Simulation summary

Calculations on S(i) in Ni2Si (Pnma, no. 62) (energetically preferred site, S with 4 Ni and 2 Si neighbors) with r2SCAN (remark: rough, from a coarse k-mesh) yield a relaxation volume of 20.8 Å^3. Calculations on a single interstitial La atom in a-Ni60Nb40 (initially placed in the largest voids and relaxed, averaged over sites) with r2SCAN (remark: this method missed its lab check; a learned potential made the glass; other atoms move most in some hops; single hops understate the barrier to diffusion) yield a single-hop diffusion barrier, easiest hop of 1.72 eV. Calculations on a Si(Hf)-Cu(i) pair in monoclinic HfO2 (charge 0, spin 1/2, about C1 symmetry, nucleus: Cu with 5 O at 2.02 to 2.23 Å, 1 Si at 2.16 Å and 2 Hf at 2.71 to 2.81 Å, part of the defect and with the most spin) with HSE06 (remark: transition-metal guests' couplings missed their lab check; the orbital term is left out, and may be large) yield an anisotropic part (A∥ − A_iso)/2 of the ⁶³Cu hyperfine interaction of 172 MHz. With r2SCAN, we obtain for a Ga atom (bonded to 4 O; to 5 O without the defect; 2.42 Å from the defect) at an O vacancy holding one H (charge +1; as H on metal; the missing O was bonded to 3 In and 1 Ga; nearest metals In at 2.0 Å, In at 2.1 Å, Ga at 2.4 Å, In at 2.6 Å and In at 3.8 Å) in amorphous indium gallium oxide with an atomic In:Ga ratio of 1:1 (remark: such values missed their lab check; a learned potential made the glass) a nuclear quadrupole coupling constant C_Q of ⁷¹Ga of 27.3 MHz and an EFG asymmetry parameter η of 0.78. Calculations on La(Mo) in Mo2C (Pbcn, no. 60) (element-rich limits at μ_i = μ_i(pure element) or where a vacancy formation energy reaches zero, other compounds neglected) with r2SCAN (remark: not checked against measurements) yield a solution energy of La under Mo-rich conditions, relative to bulk La of 3.20 eV and a solution energy of La under C-rich conditions, relative to bulk La of 2.95 eV. With r2SCAN ΔSCF on HSE06 geometries, we obtain for an O atom (bonded to 1 Hf at 2.09 Å and 3 In at 2.22 to 2.39 Å; 2.3 Å from the defect's centre; 2.1 Å into the amorphous In2O3 from the interface) at an O vacancy (charge +2; 2.6 Å into the amorphous In2O3 from the interface) in a stack of all-amorphous HfO2-on-In2O3 stack (remark: atoms' shifts narrowly missed their lab check; one small model of the interface; includes a wider rearrangement of the stack) an O 1s binding energy shift relative to the average inside the defect-free amorphous In2O3 of 0.51 eV. With DD-PBE0 on HSE06 geometries, we obtain for Zn(Ge) in tetragonal GeO2 (charge 0, spin 1, about Cs symmetry, nucleus: O with 2 Ge at 1.82 to 1.87 Å and 1 Zn at 1.94 Å, 2.52 Å from the atom with the most spin) an isotropic ¹⁷O hyperfine constant A_iso of -15.1 MHz, a ¹⁷O anisotropic HFCC A_aniso (A∥ = A_iso + 2A_aniso) of -11.9 MHz, an electric quadrupole interaction constant eQV_zz/h of O-17 of 8.59 MHz and a spin-up minus spin-down electron count in the atom's Voronoi cell of 0.144 electrons. With r2SCAN, we obtain for an O atom (bonded to 4 In; 3.40 Å from the defect) at an O vacancy holding two H (charge 0; as two H on metals; the missing O was bonded to 1 In, 1 Ga and 1 Zn; nearest metals Ga at 1.7 Å, Zn at 2.1 Å, In at 2.2 Å, Zn at 3.4 Å and Ga at 3.5 Å) in amorphous In-Ga-Zn oxide (In:Ga:Zn = 2:1:2) (remark: not checked against measurements; a learned potential made the glass; with the core hole its sign may differ) an initial-state contribution to the O 1s binding energy shift from the average over O atoms in the defect-free film of -0.05 eV and an initial-state O 1s core-level binding energy shift relative to the same atom in the defect-free structure of 0.10 eV. Calculations on strontium and tungsten co-doped tetragonal-phase Hf0.5Zr0.5O2 (P42/nmc), at 3.12% and 3.12% of cation sites, respectively (fully relaxed, single Hf15Zr15SrWO64 SQS) with r2SCAN+rVV10 (remark: not checked against measurements) yield a ⟨ε_∞⟩ of 4.93. With rev-vdW-DF2, we obtain for adsorbed CH2CH(CH2)O on Rh(100) a shortest C-Rh distance (adsorbate C, surface Rh) of 2.08 Å, a shortest O-Rh distance (adsorbate O, surface Rh) of 2.08 Å, a longest intra-adsorbate C-H bond length of 1.11 Å, an intra-adsorbate C–C bond length of 1.52 Å and a C-O bond length of the adsorbed species of 1.46 Å. With PBEsol, we obtain for the band of the Si-O stretch of OH bonded to Si (3 modes per cell) at the reacting site before the step O-H* + SiMe3Cl → O-SiMe3* + HCl on amorphous SiO2 surface model (OH coverage = 4.1 nm⁻²) (supercell cross-section 1.5 nm²) (remark: not checked against measurements; one small patch, and a learned potential made the glass) an infrared band strength per cell for out-of-plane polarisation of 170 km/mol. With harmonic transition-state theory on r2SCAN+rVV10//rev-vdW-DF2, we obtain for the reaction CH3CH2OH* → CH3CHOH* + H* on Mo(110) precovered with 1.1 PhMe per nm² (1.75 nm² cell) (remark: the same calculation in rev-vdW-DF2 missed its lab check on clean surfaces' barriers; any barrier to entering the layer is left out) a log10 of the reactive sticking coefficient at 300 °C, neglecting site blocking by the layer of -1.1. With HSE06, we obtain for Mn on Al's site in wurtzite AlN (P63mc) (charge +2, spin 1, about C3v symmetry, nucleus: Mn with 4 N at 1.80 to 1.81 Å, part of the defect and with the most spin) (remark: transition-metal guests' couplings missed their lab check; the orbital term is left out, and may be large) a ⁵⁵Mn principal hyperfine coupling constant of smallest magnitude of -54.8 MHz, a ⁵⁵Mn principal HFCC A_ii (intermediate in magnitude) of -82.8 MHz, a strongest principal component of the manganese-55 hyperfine interaction of -82.8 MHz and a contact hyperfine coupling of manganese-55 arising from core spin polarization of -272 MHz. Calculations on lanthanum and phosphorus co-doped tetragonal-phase Hf0.5Zr0.5O2 (P42/nmc), at 3.12% and 3.12% of cation sites, respectively (fully relaxed, single Hf15Zr15LaPO64 SQS) with r2SCAN (remark: not checked against measurements; the tetragonal cell is distorted, and is tetragonal only on average) yield a ⟨ε_∞⟩ of 4.81. Calculations on interstitial oxygen near the interface between amorphous Al2O3 and the underlying amorphous In3GaZn2O8 (a-In3GaZn2O8, 6.2 Å from interface 2, neighbours 1 In + 2 O at q = +2, 2 In + 1 Zn at q = -2) with HSE06 (remark: one site in one model; a metastable level; the glass itself may hold the carrier; the defect moves or rebonds away from this site; not converged with the cell's size; its depth differs with its charge; this method missed its lab check; includes rebonding) yield a Franck–Condon (vertical) transition level from charge -1 to -2, above E_v of a-In3GaZn2O8 of 2.80 eV, an E_relax after vertical transition (-1 → -2) of 1.41 eV, a Franck–Condon (vertical) transition level from charge -2 to -1, above E_v of a-In3GaZn2O8 of 0.26 eV, an E_relax after vertical transition (-2 → -1) of 1.13 eV and a ΔQ (-1/-2) of 5.1 amu^½ Å. With HSE06 on r2SCAN+rVV10 geometries, we obtain for rock salt ZnO with Li on 25% of the cation sites and Ga on 25% of the cation sites (stress-free, one quasi-random Zn24Li12Ga12O48 cell) (remark: this method missed its lab check) a calculated band gap (counting any defect levels) of 3.53 eV. Calculations on gaseous FeCpCl(CO) (name: carbonylchloro(cyclopentadienyl)iron) with binary-encounter-Bethe (BEB) theory on G0W0 levels//ωB97X-D3(BJ) (remark: not checked against measurements; a ground state's spin is unsure) yield a σ_ion (total, electron impact, 10 eV) of 0.279 Å², a σ_ion (total, electron impact, 12 eV) of 1.35 Å², a σ_ion (total, electron impact, 15 eV) of 3.34 Å², a σ_ion (total, electron impact, 20 eV) of 7.37 Å², a σ_ion (total, electron impact, 30 eV) of 13.8 Å² and a σ_ion (total, electron impact, 50 eV) of 19.6 Å². With r2SCAN molecular dynamics, we obtain for one impact of a neutral 25 eV Ar atom on single free-standing layer of hexagonal BN (0° incidence (along the surface normal), flight line 0.71 Å from B and 0.73 Å from N in the top plane, slab temperature 0 K, depth = distance below the highest host atom, negative if above) (remark: one trajectory, not a mean) a total kinetic energy of the slab atoms after 1.2 fs of 0.00 eV, a total kinetic energy of the slab atoms after 7.1 fs of 0.00 eV, a total kinetic energy of the slab atoms after 13 fs of 0.05 eV, a total kinetic energy of the slab atoms after 20.4 fs of 2.18 eV, a total kinetic energy of the slab atoms after 24.6 fs of 6.74 eV and a total kinetic energy of the slab atoms after 42.6 fs of 10.40 eV. With optB88-vdW//rev-vdW-DF2, we obtain for the reaction CH* → C* + H* on Al-terminated γ-TiAl(110) precovered with 15.3 Al per nm² (cell cross-section 1.37 nm^2) (remark: not checked against measurements) a reaction energy with each species adsorbed separately of -0.24 eV. With G0W0 from r2SCAN + r2SCAN relaxation energies, we obtain for C(Y) in β-YF3 (remark: an unsure finite-size correction; the host's gap may be too narrow; not converged with the cell's size; not checked against measurements) a charge-state transition level (5−/4−) referenced to the VBM of 9.86 eV. Calculations on the reaction NH2(g) + H* → NH3(g) (abstraction by a radical) at a surface N adatom on InN(0001) 2×2 (N adatoms, H-covered) (periodic surface cell, 1.30 nm²) with RPBE//r2SCAN+rVV10 (remark: not checked against measurements) yield a reaction energy ΔE, separated reactants → separated products of -0.21 eV, an E_rxn with the gaseous product still adsorbed, relative to the separated reactants of -0.47 eV and a desorption energy of the gas-phase product of 0.26 eV. With r2SCAN, we obtain for an O atom (bonded to 1 In and 2 Ga; 3.41 Å from the defect) at interstitial H (charge +1; as a hydroxyl; nearest metals Ga at 2.6 Å, In at 2.7 Å, In at 2.7 Å, Zn at 3.2 Å and Ga at 3.2 Å) in amorphous mixed oxide of indium, gallium and zinc in the atomic proportions 2:3:1 (remark: such values missed their lab check; a learned potential made the glass; includes a lasting rearrangement of the glass) a NQCC C_Q for ¹⁷O of 4.73 MHz and an EFG asymmetry parameter η of 0.59. With HSE06 on r2SCAN geometries, we obtain for an In atom (bonded to 4 O; 3.02 Å from the defect) at an O vacancy holding two H (charge +2; as one H on metal and a hydroxyl; the missing O was bonded to 4 Zn; nearest metals Zn at 1.8 Å, Zn at 2.1 Å, Zn at 2.7 Å, Zn at 2.9 Å and Ga at 3.5 Å) in amorphous In-Ga-Zn oxide (In:Ga:Zn = 1:3:6) (remark: such values missed their lab check, which had only other elements; a learned potential made the glass; the sign means little, as η is near 1) a ¹¹⁵In quadrupole coupling C_Q (eQV_zz/h) of -323 MHz. Calculations on a Ca(Ga)-In(Ga) pair in monoclinic Ga2O3 (charge +1, spin 1, on the Ga site with 6 O at a mean 2.00 Å and the Ga site with 6 O at a mean 2.00 Å, about C1 symmetry) with PBEsol on HSE06 geometries yield an integrated spin density summed over all Ca sites of -0.01 electrons, an integrated spin density summed over all Ga sites of -0.03 electrons, an integrated spin density summed over all In sites of 0.00 electrons and an integrated spin density summed over all O sites of 2.03 electrons.